C15H7F3N2OS [P-1, triclinic] by r²SCAN+rVV10 shifted to the HSE06 gap → optical absorption edge at 1 μm⁻¹ (direct transitions only) 3.73 eV, theoretical absorption edge offset above Eg 0.03 eV, optical absorption edge at 10 μm⁻¹ (direct transitions only) 3.82 eV, linear absorption coefficient (direct transitions, 589 nm) 0.00 per μm, theoretical maximum power conversion efficiency of a 0.5 μm thick solar cell from direct absorption 0.5 %